DFT results

Q: What does r2SCAN give for wurtzite-structure AlN with 33.3% of its cation sites occupied by Gd ((0001) film, +2% biaxial strain, Al₃₂Gd₁₆N₄₈ SQS cell, homogeneous polarization switching via the h-BN-like structure) (remark: the same calculation in r2SCAN+rVV10 missed its lab check; real films switch at far lower fields)?
A: The intrinsic coercive field from the path's steepest slope (forward) is 26.9 MV/cm and the intrinsic coercive field from the path's steepest slope (backward) is 27.7 MV/cm.

Q: What does HSE06 on r2SCAN geometries give for an O atom (bonded to 1 In, 1 Ga and 1 Zn; 3.18 Å from the defect) at an O vacancy holding one H (charge -1; as H on metal; the missing O was bonded to 2 In, 1 Ga and 1 Zn; nearest metals In at 1.6 Å, In at 2.0 Å, Zn at 2.2 Å, Ga at 3.3 Å and Ga at 3.4 Å) in InGaZnO₄ in the amorphous state (remark: such values missed their lab check; a learned potential made the glass; metals trap two of the electrons, and in HSE06 such forms are almost never as stable as charge +1)?
A: The quadrupole coupling C_Q of ¹⁷O is 5.95 MHz.

Task: estimate the HSE06-D3(BJ)//r2SCAN+rVV10 result for the reaction Zn(acac)* + F* + Hacac(g) → Zn(acac)2* + HF(g) at the added Zn atom (originally bonded to 5 F) on ZnF₂(110) with a single extra ZnF₂ formula unit (1.65 nm² surface cell) (remark: not checked against measurements).
Answer: reaction energy of the ligand's uptake -0.40 eV

Q: What does HSE06 ΔSCF on r2SCAN+rVV10 geometries give for a C atom (in C2H3O2; bonded to 3 H and C) of reacted acetic acid (split into C2H3O2 (on Hf) and H (on O)) on hydroxylated monoclinic HfO₂(1̄11) surface (2.3 terminal OH/nm², 2.3 bridging OH/nm²) (0.76 nm⁻² coverage) (remark: not checked against measurements; other products may be lower)?
A: The core-level C 1s binding-energy shift (relative to C bonded to 3 H and C in gaseous AcOH) is -0.83 eV.

Task: estimate the harmonic transition-state theory on RPBE//rev-vdW-DF2 result for Ru(PF₃)₃* → Ru(PF₃)₂* + PF₃* on Al-terminated RuAl(100) (remark: the barrier may be too low, as DFT didn't follow the whole path).
Answer: log10 of the forward rate constant in s⁻¹ (200 °C) 0.9, log10 of the forward rate constant in s⁻¹ (300 °C) 3.2 and log10 of the forward rate constant in s⁻¹ (400 °C) 4.8

Q: What does PBEsol ΔSCF on r2SCAN+rVV10 geometries give for a surface Ti atom (bonded to 5 N, and to N of the adsorbate; 0.1 Å below the adsorbate-free surface's top heavy atom) beside intact adsorbed aniline on bare, unpassivated (100) TiN (0.86 nm⁻² coverage) (remark: its lab check passed, but had no case like this)?
A: The core-level Ti 2p3/2 binding-energy shift (relative to the substrate's own line) is 0.07 eV.

Task: estimate the PBEsol + Boltzmann transport result for Y₂Rh₃Ge [R3̄m] (remark: the same calculation in r2SCAN missed its lab check).
Answer: electron mean free path at 295 K, as ρλ over the phonon-limited resistivity (along a) 5.01 nm, electron mean free path at 295 K, as ρλ over the phonon-limited resistivity (along c) 5.00 nm, current-weighted electron mean free path at 295 K (along a) 5.91 nm and current-weighted electron mean free path at 295 K (along c) 5.40 nm

Q: What does DD-RSH-CAM give for Ta on Al's site in YAl3N4 [Cm] (an ordered alloy, on the 2a site with 4 N neighbours at a mean 1.95 Å) (remark: spin-orbit coupling matters here, and is left out; less sure for a partly filled d or f shell; a charge may not be stable)?
A: The transition level above valence band (0/-1) is 4.19 eV and the transition level below conduction band (0/-1) is 0.08 eV.

Task: estimate the PW6B95-D3(BJ)//ωB97X-D3(BJ) result for the ligand-exchange pathway from AlF₃ + Zn(C₂H₅)₂ to Al(C₂H₅)F₂ + Zn(C₂H₅)F in the gas phase (remark: not checked against measurements; the saddle lies below the separated products; part of the path wasn't followed, so the barrier may be higher).
Answer: transition-state enthalpy at 298 K (relative to the separated reactants, singlet path) -99.9 kJ/mol

Q: What does ωB97M-V/SMD//B3LYP-D4 with 12 explicit outer waters give for the dissociation of aqueous [Ni(C₂H₆O₇P₂)(H₂O)₄] into H⁺ and [Ni(C₂H₅O₇P₂)(H₂O)₄]⁻ (ligand, in any protonation state: 1-hydroxyethane-1,1-diphosphonate) (remark: this method missed its lab check; the method's mean absolute error on like measurements is 1.6 log units)?
A: The pKa at 25 °C is 4.9 and the standard Gibbs energy of reaction at 25 °C is 27.9 kJ/mol.

Q: What does r2SCAN+rVV10 give for polar orthorhombic (Pca21) Hf0.5Zr0.5O2 with Al on 6.25% of the cation sites, Y on 6.25% of the cation sites and compensating vacancies on 3.12% of the O sites (stress-free, one quasi-random Hf14Zr14Al2Y2O62 cell, single domain, axis 1 the long one and 3 along the polarization as counted from fluorite) (remark: not checked against measurements)?
A: The elastic constant C44 is 58 GPa, the elastic constant C55 is 56 GPa and the elastic constant C66 is 94 GPa.

Task: estimate the r2SCAN result for a Zn atom (neighbours O at 1.93, 1.93, 1.95 and 2.15 Å; nearest metal Zn at 3.02 Å) in amorphous ternary oxide containing gallium and zinc in a mole ratio of 2 to 1 (quenched structure 2, no defects) (remark: not checked against measurements; a learned potential made the glass).
Answer: initial-state Zn 1s binding-energy shift (relative to its element's mean in the defect-free film) -0.07 eV

Task: estimate the HSE06 ΔSCF on r2SCAN geometries result for an O atom (neighbours Ga at 1.81 Å (which has 3 O), Ga at 1.89 Å (4 O), Ga at 1.97 Å (6 O); 2.83 Å from the defect) at an O vacancy (charge 0; the missing O was bonded to 3 Ga; nearest metals Ga at 1.3 Å, Ga at 1.8 Å, Ga at 1.9 Å, Ga at 3.2 Å and Ga at 3.4 Å) in Ga₂O₃ in the amorphous state (remark: not checked against measurements; a learned potential made the glass; includes a lasting rearrangement of the glass).
Answer: core-level O 1s binding-energy shift (relative to its element's mean in the defect-free film) -0.45 eV

Task: estimate the HSE06-D3//r2SCAN+rVV10 result for HCN/α-cristobalite SiO₂(101), single-silanol density 4.9 nm⁻² (intact molecule, surface coverage 0.61 nm^-2) (remark: the same calculation in r2SCAN+rVV10 missed its lab check).
Answer: adsorption energy (negative if bound) -0.63 eV

Task: estimate the rev-vdW-DF2 result for Ru in place of one Pd atom in the top plane of the Pd(100) surface (remark: this method missed its lab check on pure metals; magnetic, but relaxed without spin).
Answer: substitution energy (Ru taken from solid Ru, Pd returned to solid Pd) 1.05 eV and segregation energy (from the like site 3.9 Å deep, negative if this site is favored) 0.62 eV

Q: What does r2SCAN give for an O atom (bonded to 3 Ga and 1 Zn; to 2 Ga and 1 Zn without the defect; 2.95 Å from the defect) at an O vacancy (charge 0; the missing O was bonded to 1 Ga and 3 Zn; nearest metals Zn at 1.5 Å, Zn at 1.6 Å, Zn at 1.9 Å, Ga at 2.6 Å and Zn at 3.1 Å) in amorphous In-Ga-Zn oxide (In:Ga:Zn = 1:3:6) (remark: such values missed their lab check; a learned potential made the glass; includes a lasting rearrangement of the glass)?
A: The quadrupole coupling C_Q of ¹⁷O is -3.77 MHz and the field-gradient asymmetry η is 0.42.

Q: What does transition-state theory on rev-vdW-DF2//r2SCAN+rVV10 (no better than guessing on published processes) give for the initial uptake of RuO4 after the inhibitor hexafluoroacetylacetone (enol) (100 Pa; a full layer wherever it stays) on bare Ru(0001) versus methylated amorphous SiO2 (a model of SiOCH), with 2.8 Si-CH3 and 1.4 OH per nm² (precursor at 10 Pa) (remark: this method missed its lab check on sticking probabilities; first steps on ideal surfaces, not a film's selectivity; one patch of a glass that a learned potential made; the slab may have a lower form; this approach missed its lab check on selectivity; uptake on Ru(0001) is rough; uptake on SiOCH may be too low)?
A: The log10 of the uptake rate on Ru(0001) over that on SiOCH (150 °C) is 4.3, the log10 of the uptake rate on Ru(0001) over that on SiOCH (250 °C) is 3.6 and the log10 of the uptake rate on Ru(0001) over that on SiOCH (350 °C) is 3.1.

Q: What does RPBE give for regular network Zr-O bond near the interface of a-SiO₂ with an a-ZrO₂ overlayer (2.1 Å into the amorphous ZrO2 from interface 1, total charge 0, reaction: Zr-O + H2O → Zr-OH + H-O) (remark: one path at one site in one model; the bonds that change differ from those named; an end point may not be fully relaxed; may include a change elsewhere in the stack; the path dips below its end; not checked against measurements)?
A: The energy of the final state relative to the neutral site alone and H2O in the gas is 1.28 eV.

Q: What does HSE06 on r2SCAN geometries give for Sn-doped InGaZnO₄ (R3m, 25% of Zn sites substituted, 3.1×10²¹ cm⁻³) (crystalline, Ga and Zn in distinct layers, ordered neutral dopants, lattice constants fixed at pristine r2SCAN values, SOC neglected) (remark: not checked against measurements; the valence band edge is ill-defined)?
A: The theoretical mean energy of the impurity band in the gap (above the valence band edge) is 2.95 eV, the theoretical bottom of the impurity band in the gap (above the valence band edge) is 1.79 eV, the theoretical top of the impurity band in the gap (above the valence band edge) is 3.30 eV, the filling of the impurity band in the gap is 100 %, the share on Sn of the impurity band in the gap is 31 % and the share on Sn's neighbors of the impurity band in the gap is 44 %.

Q: What does PBEsol give for the step running along the [11̄1] direction on the (110) facet of MoSi₂ (C11b structure, unreconstructed, one layer high, from the vicinal (2 1 -1) surface with terraces 5.9 Å wide, second lowest-energy edge termination in PBEsol at midway chemical potentials, whose least coordinated atom is Si with 5 neighbours, with 1 more Si atom per period than the crystal and its terraces would have, for the Si atom with 5 neighbours within 3.13 Å)?
A: The outward displacement from the bulk site (normal to the vicinal surface) is 0.10 Å and the mean change in its bond lengths from the bulk is 1.0 %.

Task: estimate the CCSD(T)//ωB97X-D3(BJ) result for the gas-phase insertion AlF3 + SiCl2 → Al(SiCl2F)F2.
Answer: reaction enthalpy at 298 K -102.7 kJ/mol

Q: What does LAK on r2SCAN geometries give for an O atom (bonded to 3 Ga and 1 Zn; to 3 Ga without the defect; 3.72 Å from the defect) at interstitial H (charge -1; as a hydroxyl; nearest metals Zn at 2.2 Å, Ga at 2.5 Å, Ga at 2.7 Å, In at 2.8 Å and Ga at 3.0 Å) in amorphous In-Ga-Zn-O (In:Ga:Zn = 1:3:2) (remark: such values missed their lab check; a learned potential made the glass; it may ionize in a larger cell; metals trap two of the electrons, and in HSE06 such forms are almost never as stable as charge +1; includes a lasting rearrangement of the glass)?
A: The quadrupole coupling C_Q of ¹⁷O is 3.67 MHz.

Q: What does rev-vdW-DF2//r2SCAN+rVV10 give for BuSH adsorbed on Si(100)-(2×1), with one Cl on each dimer atom (intact molecule, surface coverage 0.85 nm^-2) (remark: not checked against measurements)?
A: The adsorption energy (negative if bound) is -0.33 eV.

Task: estimate the RPBE result for titanium solute at the Σ11[11̄0](113) symmetrical tilt grain boundary in face-centered cubic iridium (one impurity atom per 0.86 nm²) (remark: the same calculation in r2SCAN missed its lab check).
Answer: segregation energy from a substitutional site in bulk Ir (negative if bound) (most stable site) 0.00 eV